DFT results

R3̄c Al₂O₃(0001)/Fm3̄m Ir(111) interface by r2SCAN+rVV10 (remark: this method missed its lab check) => film's static dielectric constant along the surface normal 11.3